Calculated properties

formula	case	functional	remark	net Pt growth per cycle (200 °C) [atoms/nm²]	net Si growth per cycle (200 °C) [atoms/nm²]
thermal ALD of PtSi on Si-terminated PtSi(011) (b < a < c setting) using Pt(PF₃)₄ followed by SiH₂I₂	doses: 10 Pa for 2 s then 100 Pa for 10 s, with 5 s purges	a mean-field microkinetic model on optB88-vdW//rev-vdW-DF2 (worse than guessing on published processes)	this model missed its lab check; growth from the precursor alone may be false; saturation is unsure, as dense layers rebuild the surface; unlimited, CVD-like growth from an endless supply of gas, off the film's composition, with solid PtP2 favoured; not yet steady	0.17	0.00